Computed values

MoC (molybdenum monocarbide) (space group P-6m2) was studied in RPBE on rescaled r2SCAN geometries, where its ΔHf equals -0.18 eV/atom. Experiment gives MoC (P-6m2) a formation enthalpy of -8.4 kJ/mol (simple hexagonal, 298 K). Within harmonic transition-state theory on r2SCAN+rVV10//rev-vdW-DF2, the BF(a) → B(a) + F(a) dissociation step on the Ru(0001) facet (remark: the same calculation in rev-vdW-DF2 missed its lab check on barriers) is found to have a lg(k_fwd/s⁻¹) at 200 °C of -8.0, a lg(k_fwd/s⁻¹) at 300 °C of -4.4, a lg(k_fwd/s⁻¹) at 400 °C of -1.8 and a log10(k_rev/s⁻¹) at 300 °C, per site at unit coverages of 6.0.